Calculated properties

## Sr-Mg-Ga compound SrMgGa2 (Fm-3m, no. 225)
r2SCAN meta-GGA results
formation energy: -0.27 eV/atom